Calculated properties

the tetragonal lithium scandium oxide LiScO2 (001) surface (No. 92) (6.6 Å film) was studied in MACE-MPA-0 (machine-learned potential), where its γ_surf equals 1.18 J m⁻².

Within PBE, the (001) surface of clinopyroxene MgGeO3 (C2/c) (7.6 Å film) (remark: doubtful: it includes the strain energy of another functional's geometry) is found to have a γ_surf of 1.24 J m⁻².

Within r2SCAN, a substitutional ruthenium impurity at the nickel site (Ru_Ni) in L12 NiPt3 (No. 221) (1 in 8) is found to have a density of states within about 0.4 eV of the Fermi energy of 1.140 states/eV per atom, a spin polarisation near the Fermi level of -34.48 % and a maximum local spin moment of 1.650 μ_B.

Within PBE, the rhombohedral InGaPAs (11-20) surface (No. 160) (12.4 Å film) is found to have a mean nearest-neighbour (NN) spacing of 2.444 angstrom, a geometric slab thickness excluding atomic radii of 10.94 angstrom and a closest atom–atom distance of 2.343 angstrom.